- RhGaSe3, Sn substitutional on Ga (Sn(Ga)) in a sheet, 1 in 4: vdW-DF2 workfunction 5.10 eV
- HfZrCoSi2 [C2/m, monoclinic], (010) facet, 5.8 Å film: r2SCAN+rVV10 workfunction 4.24 eV
- La2Cu3Si [P63/mmc]: vdW-DF-cx (remark: doubtful: it includes the strain energy of another functional's geometry) formation energy -0.32 eV/atom
- Pd8Cu2In [C2/m, monoclinic], (100) facet, 19.8 Å film: r2SCAN+SOC average DOS within approximately ±0.2 eV of the Fermi level 0.827 states/eV per atom